DFT results

Q: What does r2SCAN meta-GGA give for Zr4InSnC2 (P-6m2, no. 187)?
A: The CIELAB lightness L* is 75, the a* value is -1, the CIE b* is 3 and the C* value in CIELAB color space is 3.

Task: estimate the r2SCAN meta-GGA result for Ti4Ru3Al (Pmmm, no. 47).
Answer: reflectance at 450 nm 57 %, reflectance at 550 nm 57 %, reflectance at 633 nm 57 % and reflectance at 650 nm 57 %